DFT results

hexagonal BaCl2 by HSE → ion-clamped dielectric constant 3.07, refractive index (RI) 1.75, birefringence magnitude 0.020, sub-bandgap reflectance 0.075, electronic polarizability αe 8.42 Å³ per formula unit [experiment: BaCl2 (monoclinic): refractive index 1.736 (at 589 nm)]
ScInCrF6 (C2) by r²SCAN+U and HSE06 → ion-clamped dielectric constant 2.43, phonon contribution to the static permittivity 8.17, refractive index (RI) 1.56, birefringence magnitude 0.014, sub-bandgap reflectance 0.048, electronic polarizability αe 12.3 Å³ per formula unit
BaS2 (C2/c) by r²SCAN and r²SCAN+rVV10 → ion-clamped dielectric constant 4.71, phonon contribution to the static permittivity 4.45, refractive index (RI) 2.17, birefringence magnitude 0.357, sub-bandgap reflectance 0.136, electronic polarizability αe 11.6 Å³ per formula unit
CaMn2F6 (P42/mnm) by HSE → ion-clamped dielectric constant 2.16, refractive index (RI) 1.47, birefringence magnitude 0.030, sub-bandgap reflectance 0.036, electronic polarizability αe 8.39 Å³ per formula unit
Bi2Sn2Se5 (P-3m1) by r²SCAN and r²SCAN+rVV10 → ion-clamped dielectric constant 21.8, phonon contribution to the static permittivity 143, refractive index (RI) 4.67, birefringence magnitude 0.881, sub-bandgap reflectance 0.419, electronic polarizability αe 52.8 Å³ per formula unit
KNd(SO4)2 (P-1) by r²SCAN → ion-clamped dielectric constant 2.74, phonon contribution to the static permittivity 5.69, refractive index (RI) 1.66, birefringence magnitude 0.079, sub-bandgap reflectance 0.061, electronic polarizability αe 13.9 Å³ per formula unit
Mg2Ti3O8 (C2/m) by HSE → ion-clamped dielectric constant 4.22, refractive index (RI) 2.05, birefringence magnitude 0.328, sub-bandgap reflectance 0.119, electronic polarizability αe 17.4 Å³ per formula unit
Ba3Nb2O2(PO4)4 (P-1) by HSE → ion-clamped dielectric constant 2.87, refractive index (RI) 1.70, birefringence magnitude 0.033, sub-bandgap reflectance 0.067, electronic polarizability αe 37.7 Å³ per formula unit
LaMoN3 (R3c) by HSE → ion-clamped dielectric constant 10.5, refractive index (RI) 3.24, birefringence magnitude 0.580, sub-bandgap reflectance 0.279, electronic polarizability αe 11.9 Å³ per formula unit
BaCaMgAs2 (Cmc21) by r²SCAN and r²SCAN+rVV10 → ion-clamped dielectric constant 8.09, phonon contribution to the static permittivity 8.52, refractive index (RI) 2.84, birefringence magnitude 0.035, sub-bandgap reflectance 0.230, electronic polarizability αe 23.4 Å³ per formula unit
CrB2O6 (Ibam) by HSE → ion-clamped dielectric constant 3.80, refractive index (RI) 1.95, birefringence magnitude 0.382, sub-bandgap reflectance 0.104, electronic polarizability αe 11.0 Å³ per formula unit
Zn2FeRh3O8 (R-3m) by HSE → ion-clamped dielectric constant 5.47, refractive index (RI) 2.34, birefringence magnitude 0.070, sub-bandgap reflectance 0.161, electronic polarizability αe 21.9 Å³ per formula unit
Sr4OBr6 (P63mc) by HSE → ion-clamped dielectric constant 3.27, refractive index (RI) 1.81, birefringence magnitude 0.006, sub-bandgap reflectance 0.083, electronic polarizability αe 32.4 Å³ per formula unit
SnGeMoO6 (P42nm) by r²SCAN and HSE06 → ion-clamped dielectric constant 4.77, phonon contribution to the static permittivity 10.7, refractive index (RI) 2.18, birefringence magnitude 0.138, sub-bandgap reflectance 0.138, electronic polarizability αe 13.1 Å³ per formula unit
AgBS2 (I-42d) by r²SCAN → ion-clamped dielectric constant 7.04, phonon contribution to the static permittivity 2.34, refractive index (RI) 2.65, birefringence magnitude 0.121, sub-bandgap reflectance 0.205, electronic polarizability αe 10.3 Å³ per formula unit
orthorhombic Ca2Sn by r²SCAN → ion-clamped dielectric constant 14.2, phonon contribution to the static permittivity 10.1, refractive index (RI) 3.77, birefringence magnitude 0.237, sub-bandgap reflectance 0.337, electronic polarizability αe 18.6 Å³ per formula unit
BaCu4VO(PO4)4 (P4212) by HSE → ion-clamped dielectric constant 3.16, refractive index (RI) 1.78, birefringence magnitude 0.008, sub-bandgap reflectance 0.079, electronic polarizability αe 32.9 Å³ per formula unit
TlF (P4/nmm) by HSE → ion-clamped dielectric constant 4.32, refractive index (RI) 2.08, birefringence magnitude 0.035, sub-bandgap reflectance 0.123, electronic polarizability αe 5.10 Å³ per formula unit [experiment: TlF (Pbcm): refractive index 2.055 (at 589 nm)]
LiLuF4 (I41/a) by r²SCAN → ion-clamped dielectric constant 2.28, phonon contribution to the static permittivity 5.35, refractive index (RI) 1.51, birefringence magnitude 0.028, sub-bandgap reflectance 0.041, electronic polarizability αe 4.90 Å³ per formula unit [experiment: refractive index 1.494 (scheelite, at 632.8 nm, along c, 300 K)]
ZnTa2O6 (P321) by HSE → ion-clamped dielectric constant 4.78, refractive index (RI) 2.19, birefringence magnitude 0.105, sub-bandgap reflectance 0.139, electronic polarizability αe 13.3 Å³ per formula unit
MgCd2Te3 (Cc) by r²SCAN and r²SCAN+rVV10 → ion-clamped dielectric constant 6.44, phonon contribution to the static permittivity 2.73, refractive index (RI) 2.54, birefringence magnitude 0.006, sub-bandgap reflectance 0.189, electronic polarizability αe 31.6 Å³ per formula unit
rock-salt TlBr (Fm-3m) by HSE → ion-clamped dielectric constant 4.57, refractive index (RI) 2.14, birefringence magnitude 0.000, sub-bandgap reflectance 0.131, electronic polarizability αe 9.33 Å³ per formula unit [experiment: TlBr (Pm-3m): electronic permittivity 5.4 (square of refractive index), refractive index 2.42 (single crystal, at 589 nm)]
Mg3Mn4O7 (Immm) by r²SCAN+U and HSE06 → ion-clamped dielectric constant 3.92, phonon contribution to the static permittivity 11.8, refractive index (RI) 1.98, birefringence magnitude 0.010, sub-bandgap reflectance 0.108, electronic polarizability αe 17.0 Å³ per formula unit
LiHC2O2 (P-1) by HSE → ion-clamped dielectric constant 2.58, refractive index (RI) 1.60, birefringence magnitude 0.287, sub-bandgap reflectance 0.054, electronic polarizability αe 4.80 Å³ per formula unit